{"formula": "Li5VP2O9", "sg": "I4/mcm, No. 140", "case": "(100)-plane biaxial strain: +1%, cell clamped out of plane", "xc": "PBE", "max. atomic spin moment ms [μB]": 1.845, "E_strained − E_unstrained [meV/atom]": 0.844, "direction-averaged in-plane stress σip (positive for tension) [GPa]": 1.900}